Computed values

inverse spinel MgGa2O4 (Imma)
functional: HSE06
calculated smallest direct gap: 4.53 eV
calculated band gap in the presence of spin-orbit coupling: 4.52 eV

PbLaBi4OSe8 (Cm)
functional: r2SCAN+rVV10
ρ: 7.32 g/cc
E_hull (compound itself excluded from the hull): 117 meV per atom
cohesive energy of the solid: 3.63 eV per atom
DOS at the Fermi level: 0.31 per eV per atom